Calculated properties

compound & case & theory & remark & result \\
\hline
the gas-phase reaction [MoI5]2 → 2 MoI5 & - & a collision-limit estimate on ωB97M(2)//PBE0-D3(BJ) & not checked against measurements; a ground state's spin is unsure & log10 of an upper bound on the high-pressure rate constant in s⁻¹ at 200 °C 11.7 \\
gas-phase reaction Ir(allyl)(chd) → Ir(chd) + allyl & chd: 1,3-cyclohexadiene & a collision-limit estimate on CCSD(T)//PBE0-D3(BJ) & not checked against measurements; the program warned about an electronic state & log10 of an upper bound on the high-pressure rate constant in s⁻¹ at 200 °C -24.2; log10 of an upper bound on the high-pressure rate constant in s⁻¹ at 300 °C -16.5; log10 of an upper bound on the high-pressure rate constant in s⁻¹ at 400 °C -11.1 \\
gas-phase reaction ReO3(OH) → ReO3 + OH & - & a collision-limit estimate on PBE0-D3(BJ) & not checked against measurements & log10 of an upper bound on the high-pressure rate constant in s⁻¹ at 200 °C -30.3; log10 of an upper bound on the high-pressure rate constant in s⁻¹ at 300 °C -22.0; log10 of an upper bound on the high-pressure rate constant in s⁻¹ at 400 °C -16.1 \\
the gas-phase reaction Ti(NMe2)3(OiPr) → Ti(NMe2)3 + OiPr & - & a collision-limit estimate on PBE0-D3(BJ) & not checked against measurements & log10 of an upper bound on the high-pressure rate constant in s⁻¹ at 200 °C -27.8; log10 of an upper bound on the high-pressure rate constant in s⁻¹ at 300 °C -19.6; log10 of an upper bound on the high-pressure rate constant in s⁻¹ at 400 °C -13.7 \\
gas-phase reaction PCl2(NEt2) → PCl2 + NEt2 & - & a collision-limit estimate on ωB97M(2)//PBE0-D3(BJ) & not checked against measurements & log10 of an upper bound on the high-pressure rate constant in s⁻¹ at 200 °C -14.5; log10 of an upper bound on the high-pressure rate constant in s⁻¹ at 300 °C -8.6; log10 of an upper bound on the high-pressure rate constant in s⁻¹ at 400 °C -4.4 \\
the gas-phase reaction NbCl4(NEt2) → NbCl4 + NEt2 & - & a collision-limit estimate on ωB97M-V//PBE0-D3(BJ) & not checked against measurements; unsure, as CCSD(T) disagrees & log10 of an upper bound on the high-pressure rate constant in s⁻¹ at 200 °C -5.5; log10 of an upper bound on the high-pressure rate constant in s⁻¹ at 300 °C -1.1; log10 of an upper bound on the high-pressure rate constant in s⁻¹ at 400 °C 2.0 \\
gas-phase reaction Hf(OH)(OMe)3 → Hf(OH)(OMe)2 + OMe & - & a collision-limit estimate on r2SCAN-D4//PBE0-D3(BJ) & not checked against measurements & log10 of an upper bound on the high-pressure rate constant in s⁻¹ at 200 °C -32.0; log10 of an upper bound on the high-pressure rate constant in s⁻¹ at 300 °C -23.1; log10 of an upper bound on the high-pressure rate constant in s⁻¹ at 400 °C -16.8 \\
gas-phase reaction NbCl5(PH3) → NbCl5 + PH3 & - & a collision-limit estimate on ωB97M-V//PBE0-D3(BJ) & not checked against measurements & log10 of an upper bound on the high-pressure rate constant in s⁻¹ at 200 °C 11.7; log10 of an upper bound on the high-pressure rate constant in s⁻¹ at 300 °C 12.8 \\
gas-phase reaction SnH3(SiH3) → SnH3 + SiH3 & - & a collision-limit estimate on CCSD(T)//PBE0-D3(BJ) & not checked against measurements & log10 of an upper bound on the high-pressure rate constant in s⁻¹ at 200 °C -12.8; log10 of an upper bound on the high-pressure rate constant in s⁻¹ at 300 °C -7.5; log10 of an upper bound on the high-pressure rate constant in s⁻¹ at 400 °C -3.8 \\
the gas-phase reaction BBr3(NCMe) → BBr3 + MeCN & NCMe: acetonitrile & a collision-limit estimate on CCSD(T)//PBE0-D3(BJ) & not checked against measurements; at the collision or kT/h limit & log10 of an upper bound on the high-pressure rate constant in s⁻¹ at 200 °C 13.0; log10 of an upper bound on the high-pressure rate constant in s⁻¹ at 300 °C 13.1 \\
gas-phase reaction Li(dmae) → Li + dmae & dmae: 2-dimethylaminoethoxo & a collision-limit estimate on PBE0-D3(BJ) & not checked against measurements & log10 of an upper bound on the high-pressure rate constant in s⁻¹ at 200 °C -25.0; log10 of an upper bound on the high-pressure rate constant in s⁻¹ at 300 °C -17.6; log10 of an upper bound on the high-pressure rate constant in s⁻¹ at 400 °C -12.5 \\
gas-phase reaction [InMe2Br]2 → 2 InMe2Br & - & a collision-limit estimate on r2SCAN-D4//PBE0-D3(BJ) & not checked against measurements & log10 of an upper bound on the high-pressure rate constant in s⁻¹ at 200 °C 5.1; log10 of an upper bound on the high-pressure rate constant in s⁻¹ at 300 °C 7.6; log10 of an upper bound on the high-pressure rate constant in s⁻¹ at 400 °C 9.4 \\
gas-phase reaction BHCl2 → BHCl + Cl & - & a collision-limit estimate on ωB97M(2)//PBE0-D3(BJ) & not checked against measurements & log10 of an upper bound on the high-pressure rate constant in s⁻¹ at 200 °C -39.4; log10 of an upper bound on the high-pressure rate constant in s⁻¹ at 300 °C -29.5; log10 of an upper bound on the high-pressure rate constant in s⁻¹ at 400 °C -22.6 \\
gas-phase reaction InMe2(OAc) → InMe2 + OAc & - & a collision-limit estimate on ωB97M(2)//PBE0-D3(BJ) & not checked against measurements & log10 of an upper bound on the high-pressure rate constant in s⁻¹ at 200 °C -30.8; log10 of an upper bound on the high-pressure rate constant in s⁻¹ at 300 °C -22.0; log10 of an upper bound on the high-pressure rate constant in s⁻¹ at 400 °C -15.9 \\
the gas-phase reaction W(CO)5(SMe2) → W(CO)5 + Me2S & - & a collision-limit estimate on ωB97M-V//PBE0-D3(BJ) & not checked against measurements & log10 of an upper bound on the high-pressure rate constant in s⁻¹ at 200 °C 1.6; log10 of an upper bound on the high-pressure rate constant in s⁻¹ at 300 °C 4.6; log10 of an upper bound on the high-pressure rate constant in s⁻¹ at 400 °C 6.7 \\
gas-phase reaction BaMe2 → BaMe + Me & - & a collision-limit estimate on r2SCAN-D4//PBE0-D3(BJ) & not checked against measurements & log10 of an upper bound on the high-pressure rate constant in s⁻¹ at 200 °C -4.2; log10 of an upper bound on the high-pressure rate constant in s⁻¹ at 300 °C -0.6; log10 of an upper bound on the high-pressure rate constant in s⁻¹ at 400 °C 1.9 \\
the gas-phase reaction W(CO)5(NH3) → W(CO)5 + NH3 & - & a collision-limit estimate on ωB97M(2)//PBE0-D3(BJ) & not checked against measurements & log10 of an upper bound on the high-pressure rate constant in s⁻¹ at 200 °C 1.8; log10 of an upper bound on the high-pressure rate constant in s⁻¹ at 300 °C 4.6; log10 of an upper bound on the high-pressure rate constant in s⁻¹ at 400 °C 6.5 \\
gas-phase reaction BMe2(dmae) → BMe2 + dmae & dmae: 2-dimethylaminoethoxo & a collision-limit estimate on CCSD(T)//PBE0-D3(BJ) & not checked against measurements & log10 of an upper bound on the high-pressure rate constant in s⁻¹ at 200 °C -43.9; log10 of an upper bound on the high-pressure rate constant in s⁻¹ at 300 °C -32.4; log10 of an upper bound on the high-pressure rate constant in s⁻¹ at 400 °C -24.4 \\
the gas-phase reaction Hf(nPr)(NMe2)3 → Hf(NMe2)3 + nPr & - & a collision-limit estimate on ωB97M-V//PBE0-D3(BJ) & not checked against measurements & log10 of an upper bound on the high-pressure rate constant in s⁻¹ at 200 °C -15.5; log10 of an upper bound on the high-pressure rate constant in s⁻¹ at 300 °C -9.3; log10 of an upper bound on the high-pressure rate constant in s⁻¹ at 400 °C -4.9 \\
gas-phase reaction W(CO)5(PMe3) → W(CO)5 + PMe3 & - & a collision-limit estimate on ωB97M-V//PBE0-D3(BJ) & not checked against measurements & log10 of an upper bound on the high-pressure rate constant in s⁻¹ at 200 °C -5.9; log10 of an upper bound on the high-pressure rate constant in s⁻¹ at 300 °C -1.6; log10 of an upper bound on the high-pressure rate constant in s⁻¹ at 400 °C 1.3 \\
gas-phase reaction PtCl2(PMe3)2 → PtCl2(PMe3) + PMe3 & - & a collision-limit estimate on PBE0-D3(BJ) & not checked against measurements & log10 of an upper bound on the high-pressure rate constant in s⁻¹ at 200 °C -4.2; log10 of an upper bound on the high-pressure rate constant in s⁻¹ at 300 °C -0.1; log10 of an upper bound on the high-pressure rate constant in s⁻¹ at 400 °C 2.8 \\
gas-phase reaction Ir(thd)(C2H4)2 → Ir(thd)(C2H4) + C2H4 & thd: 2,2,6,6-tetramethyl-3,5-heptanedionato & a collision-limit estimate on ωB97M-V//PBE0-D3(BJ) & not checked against measurements & log10 of an upper bound on the high-pressure rate constant in s⁻¹ at 200 °C -5.4; log10 of an upper bound on the high-pressure rate constant in s⁻¹ at 300 °C -1.1; log10 of an upper bound on the high-pressure rate constant in s⁻¹ at 400 °C 1.9 \\
the gas-phase reaction IrH(PF3)4 → IrH(PF3)3 + PF3 & - & a collision-limit estimate on r2SCAN-D4//PBE0-D3(BJ) & not checked against measurements & log10 of an upper bound on the high-pressure rate constant in s⁻¹ at 200 °C 0.9; log10 of an upper bound on the high-pressure rate constant in s⁻¹ at 300 °C 4.3; log10 of an upper bound on the high-pressure rate constant in s⁻¹ at 400 °C 6.7 \\
the gas-phase reaction NbF5 → NbF4 + F & - & a collision-limit estimate on PBE0-D3(BJ) & not checked against measurements & log10 of an upper bound on the high-pressure rate constant in s⁻¹ at 200 °C -37.7; log10 of an upper bound on the high-pressure rate constant in s⁻¹ at 300 °C -28.0; log10 of an upper bound on the high-pressure rate constant in s⁻¹ at 400 °C -21.2 \\
gas-phase reaction Pd(triaz)2 → Pd(triaz) + triaz & triaz: 1,3-diisopropyltriazenido & a collision-limit estimate on ωB97M(2)//PBE0-D3(BJ) & not checked against measurements & log10 of an upper bound on the high-pressure rate constant in s⁻¹ at 200 °C -16.1; log10 of an upper bound on the high-pressure rate constant in s⁻¹ at 300 °C -9.3; log10 of an upper bound on the high-pressure rate constant in s⁻¹ at 400 °C -4.6 \\
gas-phase reaction Sc(NiPr2)3 → Sc(NiPr2)2 + NiPr2 & - & a collision-limit estimate on r2SCAN-D4//PBE0-D3(BJ) & not checked against measurements & log10 of an upper bound on the high-pressure rate constant in s⁻¹ at 200 °C -16.9; log10 of an upper bound on the high-pressure rate constant in s⁻¹ at 300 °C -10.2; log10 of an upper bound on the high-pressure rate constant in s⁻¹ at 400 °C -5.5 \\
gas-phase reaction NbI4 → NbI3 + I & - & a collision-limit estimate on CCSD(T)//PBE0-D3(BJ) & not checked against measurements & log10 of an upper bound on the high-pressure rate constant in s⁻¹ at 200 °C -12.6; log10 of an upper bound on the high-pressure rate constant in s⁻¹ at 300 °C -7.3; log10 of an upper bound on the high-pressure rate constant in s⁻¹ at 400 °C -3.6 \\
gas-phase reaction V(NtBu)(OiPr)3 → V(NtBu)(OiPr)2 + OiPr & - & a collision-limit estimate on r2SCAN-D4//PBE0-D3(BJ) & not checked against measurements & log10 of an upper bound on the high-pressure rate constant in s⁻¹ at 200 °C -19.8; log10 of an upper bound on the high-pressure rate constant in s⁻¹ at 300 °C -12.7; log10 of an upper bound on the high-pressure rate constant in s⁻¹ at 400 °C -7.6 \\
the gas-phase reaction HfF(NMe2)3 → HfF(NMe2)2 + NMe2 & - & a collision-limit estimate on PBE0-D3(BJ) & not checked against measurements & log10 of an upper bound on the high-pressure rate constant in s⁻¹ at 200 °C -21.1; log10 of an upper bound on the high-pressure rate constant in s⁻¹ at 300 °C -14.0; log10 of an upper bound on the high-pressure rate constant in s⁻¹ at 400 °C -9.0 \\
gas-phase reaction TeCl(OtBu) → TeCl + OtBu & - & a collision-limit estimate on CCSD(T)//PBE0-D3(BJ) & not checked against measurements; spin-orbit coupling is treated only roughly & log10 of an upper bound on the high-pressure rate constant in s⁻¹ at 200 °C -7.4; log10 of an upper bound on the high-pressure rate constant in s⁻¹ at 300 °C -2.9; log10 of an upper bound on the high-pressure rate constant in s⁻¹ at 400 °C 0.3 \\
gas-phase reaction Ir(thd)(CO)2 → Ir(thd)(CO) + CO & thd: 2,2,6,6-tetramethyl-3,5-heptanedionato & a collision-limit estimate on PBE0-D3(BJ) & not checked against measurements & log10 of an upper bound on the high-pressure rate constant in s⁻¹ at 200 °C -14.9; log10 of an upper bound on the high-pressure rate constant in s⁻¹ at 300 °C -9.0; log10 of an upper bound on the high-pressure rate constant in s⁻¹ at 400 °C -4.9 \\
gas-phase reaction Rh(acac)(chd) → Rh(chd) + acac & acac: acetylacetonato, chd: 1,3-cyclohexadiene & a collision-limit estimate on r2SCAN-D4//PBE0-D3(BJ) & not checked against measurements; a structure keeps a stray imaginary mode & log10 of an upper bound on the high-pressure rate constant in s⁻¹ at 200 °C -28.7; log10 of an upper bound on the high-pressure rate constant in s⁻¹ at 300 °C -19.9; log10 of an upper bound on the high-pressure rate constant in s⁻¹ at 400 °C -13.8 \\